[r2SCAN] tetragonal Li₅CuSn₂ (I-42d, #122): formation energy = -0.4 eV atom⁻¹